| compound | symmetry | system | theory | Mössbauer quadrupole splitting of iridium [mm/s] | Vzz at the Ir nucleus [×10²¹ V/m²] | electric field gradient asymmetry η at the iridium nucleus |
|---|---|---|---|---|---|---|
| HgIr2S4 | Fd-3m | 193Ir Mössbauer spectrum | DFT-r2SCAN | -1.98 | -12.9 | 0.00 |
| zirconium iridium silicide (Zr₂IrSi) | Amm2, #38 | 193Ir Mössbauer spectrum | DFT-r2SCAN | 3.28 | 20.5 | 0.50 |